{"compound": "HfTi4C2N3", "space_group": "I4mm", "method": "SevenNet-l3i5 (machine-learned potential)", "remark": "without LO-TO splitting", "highest phonon wavenumber at q = 0 (without LO–TO splitting) [cm⁻¹]": 693}